OFR2 predicts that Hf1 Sc1 Zr2 in #65 (remark: doubtful: it includes the strain energy of another functional's geometry) has a formation energy of 0.05 eV/atom.

hybrid DFT (HSE06) predicts that Cd1 Se4 Te1 Zn4 in #160 (at 2 gigapascals) has a computed smallest direct gap of 0.715 eV.

DFT (PBEsol) gives Br3 Cd2 Cl3 in #5 a volume of 35.3 Å³/atom.

DFT (PBEsol) predicts that Al1 La1 Mg1 Mn2 in #119 has a density of states within about 0.2 eV of the Fermi level of 0.738 states/eV per atom, a spin polarisation near the Fermi level of -6.68 %, a shear modulus (Hill average) of 37.07 GPa, a Young's modulus (Hill average) of 95.85 GPa, an elastic constant C11 of 119.1 GPa and an elastic constant C12 of 49.71 GPa.